Computed values

When trigonal BaF6InV [P3m1] is calculated with r2SCAN+U, the rms vibrational amplitude of fluorine in the c direction at 298 K is 0.145 Å and the root mean square atomic displacement (F, ⊥ c, 298 K) is 0.145 Å.
When trigonal Cs3GdO6Sb2 [P-3m1] is calculated with r2SCAN meta-GGA, the rms vibrational amplitude of cesium in the c direction at 298 K is 0.126 Å, the root mean square atomic displacement (Cs, ⊥ c, 298 K) is 0.117 Å, the rms vibrational amplitude of gadolinium in the c direction at 298 K is 0.098 Å, the root mean square atomic displacement (Gd, ⊥ c, 298 K) is 0.076 Å, the rms vibrational amplitude of antimony in the c direction at 298 K is 0.092 Å and the root mean square atomic displacement (Sb, ⊥ c, 298 K) is 0.083 Å.
We ran r2SCAN meta-GGA on herderite (BeCaFO4P) and found that its square root of the a-axis mean-square displacement of Ca at 298 K is 0.082 Å, its √⟨u_b²⟩ of Ca at 298 K is 0.084 Å, its rms vibrational amplitude of calcium in the c direction at 298 K is 0.080 Å, its square root of the a-axis mean-square displacement of Be at 298 K is 0.083 Å, its √⟨u_b²⟩ of Be at 298 K is 0.078 Å and its rms vibrational amplitude of beryllium in the c direction at 298 K is 0.075 Å.
When Ba2PdF6 [Cmce] is calculated with r2SCAN meta-GGA, the square root of the a-axis mean-square displacement of Ba at 298 K is 0.110 Å, the √⟨u_b²⟩ of Ba at 298 K is 0.100 Å, the rms vibrational amplitude of barium in the c direction at 298 K is 0.100 Å, the square root of the a-axis mean-square displacement of Pd at 298 K is 0.093 Å, the √⟨u_b²⟩ of Pd at 298 K is 0.108 Å and the rms vibrational amplitude of palladium in the c direction at 298 K is 0.108 Å.
When rhombohedral O12Sc6Se [R-3] is calculated with r2SCAN meta-GGA, the rms vibrational amplitude of scandium in the c direction at 298 K is 0.064 Å, the root mean square atomic displacement (Sc, ⊥ c, 298 K) is 0.066 Å, the rms vibrational amplitude of selenium in the c direction at 298 K is 0.051 Å, the root mean square atomic displacement (Se, ⊥ c, 298 K) is 0.050 Å, the rms vibrational amplitude of oxygen in the c direction at 298 K is 0.070 Å and the root mean square atomic displacement (O, ⊥ c, 298 K) is 0.073 Å.
When tetragonal EuLa2S4 [I-42d] is calculated with r2SCAN meta-GGA, the rms vibrational amplitude of lanthanum in the c direction at 298 K is 0.081 Å, the root mean square atomic displacement (La, ⊥ c, 298 K) is 0.087 Å, the rms vibrational amplitude of europium in the c direction at 298 K is 0.100 Å, the root mean square atomic displacement (Eu, ⊥ c, 298 K) is 0.088 Å, the rms vibrational amplitude of sulfur in the c direction at 298 K is 0.090 Å and the root mean square atomic displacement (S, ⊥ c, 298 K) is 0.091 Å.
When AlBW MAB phase is calculated with r2SCAN meta-GGA, the square root of the a-axis mean-square displacement of W at 298 K is 0.045 Å, the √⟨u_b²⟩ of W at 298 K is 0.047 Å, the rms vibrational amplitude of tungsten in the c direction at 298 K is 0.044 Å, the square root of the a-axis mean-square displacement of Al at 298 K is 0.066 Å, the √⟨u_b²⟩ of Al at 298 K is 0.059 Å and the rms vibrational amplitude of aluminum in the c direction at 298 K is 0.067 Å.
When Cu2(OH)3Cl [Pnma] is calculated with r2SCAN meta-GGA, the square root of the a-axis mean-square displacement of Cu at 298 K is 0.096 Å, the √⟨u_b²⟩ of Cu at 298 K is 0.092 Å, the rms vibrational amplitude of copper in the c direction at 298 K is 0.104 Å, the square root of the a-axis mean-square displacement of O at 298 K is 0.102 Å, the √⟨u_b²⟩ of O at 298 K is 0.093 Å and the rms vibrational amplitude of oxygen in the c direction at 298 K is 0.112 Å.